Computed values

Ir6GeP2 (I4/mmm) / r²SCAN / magnetization M 0.0 μB per atom
Y2ZnSe4 (Fd-3m) / r²SCAN+rVV10 / magnetization M 0.0 μB per atom
Cs2Pb2ClF5 (P4mm, tetragonal) / r²SCAN / magnetization M 0.0 μB per atom
CsAsOF4 (P21/c, monoclinic) / r²SCAN+rVV10 / magnetization M 0.0 μB per atom
Zr2CBr2 (P-3m1) / r²SCAN+rVV10 / magnetization M 0.0 μB per atom
La5YF18 (C2, monoclinic) / PBEsol / magnetization M 0.0 μB per atom
KHoTi2O6 (Pbcm, orthorhombic) / r²SCAN (remark: 4f moments left out) / magnetization M 0.0 μB per atom
Na2BaSb4O8 (P-4, tetragonal) / r²SCAN / magnetization M 0.0 μB per atom
ScZr2S4 (P4/mmm, tetragonal) / r²SCAN / magnetization M 0.0 μB per atom
Ca3Ir4Al4 (I-43m) / r²SCAN / magnetization M 0.0 μB per atom
Mg2Hg2In (I4mm, tetragonal) / PBE / magnetization M 0.0 μB per atom
CdMnSe2 (P-4m2) / r²SCAN+rVV10 / magnetization M 0.0 μB per atom
MgAu2F12 (P-4m2) / r²SCAN+rVV10 / magnetization M 0.0 μB per atom
NaLi3(SO4)2 (P-3, trigonal) / r²SCAN / magnetization M 0.0 μB per atom
Mg2PBr (R-3m) / r²SCAN+rVV10 / magnetization M 0.0 μB per atom
Cd2AlCl5 (I222, orthorhombic) / r²SCAN+rVV10 / magnetization M 0.0 μB per atom
Hg3(BF4)F (C2, monoclinic) / optB86b-vdW / magnetization M 0.0 μB per atom
FeTeS (P213, cubic) / r²SCAN / magnetization M 0.0 μB per atom
La2Tl2Te (P63/mmc) / r²SCAN+rVV10 / magnetization M 0.0 μB per atom
LiMgGa (P63/mmc) / r²SCAN / magnetization M 0.0 μB per atom
Mg2Rh4TlPb (P4/mmm, tetragonal) / r²SCAN / magnetization M 0.0 μB per atom
KSn4(PO4)3 (F-43c, cubic) / r²SCAN+rVV10 / magnetization M 0.0 μB per atom
CaIn6Sn (Fm-3m) / r²SCAN / magnetization M 0.0 μB per atom
SrCrF6 (P-1, triclinic) / r²SCAN+U (remark: the magnetic order is undecided) / magnetization M 0.2 μB per atom
ZrF4 (P21/c) / r²SCAN / magnetization M 0.0 μB per atom
Ti2ZnB2 (I41/amd, tetragonal) / r²SCAN / magnetization M 0.0 μB per atom
platinum monogermanide (PtGe) (P63/mmc, hexagonal) / r²SCAN / magnetization M 0.0 μB per atom
Mo3B2 (Cmmm, orthorhombic) / PBEsol / magnetization M 0.0 μB per atom
Na3SrAu (Cmcm, orthorhombic) / r²SCAN+rVV10 / magnetization M 0.0 μB per atom
Tl2CaS2 (P-3m1, trigonal) / r²SCAN+rVV10 / magnetization M 0.0 μB per atom
DyPdSb (P63mc, hexagonal) / r²SCAN (remark: 4f moments left out) / magnetization M 0.0 μB per atom
ScCl2F (Immm) / r²SCAN / magnetization M 0.0 μB per atom